Crystal & Space group & Case & Functional & Result \\
\hline
CsSbTeO6 & P312 & - & r2SCAN & minimum optical phonon frequency ω$_{min}$ at the Γ point (imaginary modes negative) 53.61 cm⁻¹; ⟨ε$_∞$⟩ 2.878; directionally averaged long-wavelength refractive index 1.697; extraordinary minus ordinary refractive index -0.193 \\
half-Heusler ScRhTe & - & biaxially strained by +0.75% in the (001) plane & r2SCAN & minimum optical phonon frequency ω$_{min}$ at the Γ point (imaginary modes negative) 164.4 cm⁻¹ \\
tetragonal NiAu$_2$ & #139 & - & AM05 & minimum optical phonon frequency ω$_{min}$ at the Γ point (imaginary modes negative) 86.93 cm⁻¹ \\
tetragonal PbTe$_2$ & #140 & strained +6.75% in shear between [110] and [001] & PBEsol & minimum optical phonon frequency ω$_{min}$ at the Γ point (imaginary modes negative) -31.52 cm⁻¹ \\